Calculated properties

Within r2SCAN+rVV10, against HSE06's band edges, a P substitutional on S in orpiment (diarsenic trisulfide) is found to have a donor energy level below the bottom of the conduction band of 1.58 eV, an acceptor ionization energy of 1.41 eV, an ionisation energy of the defect's deepest level with respect to the closer band edge of 1.31 eV, a peak position of the acceptor luminescence band of 1.02 eV and a classical barrier for nonradiative carrier capture of 0.65 eV.

An As substitutional on Se in Lu₃CuSiSe₇ (P6₃) was studied in r2SCAN, against HSE06's band edges, where its donor energy level below the bottom of the conduction band equals 2.24 eV, its acceptor ionization energy equals 0.66 eV, its ionisation energy of the defect's deepest level with respect to the closer band edge equals 0.66 eV, its defect PL peak position equals 1.38 eV and its classical barrier for nonradiative carrier capture equals 1.14 eV.